1. trigonal Bi$_{2}$In$_{2}$Se$_{5}$ [P3m1]: r2SCAN+rVV10 computed E$_{gap}$ 0.6 eV
2. La2MgAl7 [P-4m2], (100) surface: r2SCAN+rVV10 surface formation energy 1.1 J/m2